h-BN (space group P63/mmc), Be on B's site next to a vacancy of N, at the measured lattice, charge +1, spin 1/2, about Cs symmetry, nucleus: B with 3 N at 1.42 to 1.45 Å, 2.53 Å from the atom with the most spin / r2SCAN on HSE06 geometries (remark: this charge is never the stable one; in a test radical the isotropic part was over 25% off the all-electron value) / ¹¹B Fermi contact term A_iso: 24.9 MHz / b(¹¹B) (A∥ = a + 2b): 1.66 MHz